Computed values

We ran LDA on Ru3LaB2 in P6/mmm and found that its formation energy per atom is -0.40 eV/atom.
We ran r2SCAN+rVV10 on GaAuBa(210) in P213 and found that its E_surf is 0.94 J m⁻².
When LuFe6Sn6 in P6/mmm is calculated with PBEsol, the mean atomic volume is 16.4 Å3/atom.
When TiHfSe4 in P2/m is calculated with r2SCAN+rVV10, the magnetic moment per atom is 0.00 Bohr magnetons per atom.